Calculated properties

According to r2SCAN+rVV10//rev-vdW-DF2, the Langmuir–Hinshelwood step cyclo[C(CHCH₂)CHCHCHCHCH](a) + O(a) → cyclo[C(CHCH)CHCHCHCHCH](a) + OH(a) over Ru(101̄1) (remark: not checked against measurements) has a reaction energy at infinite separation of the adsorbed species of 0.34 eV.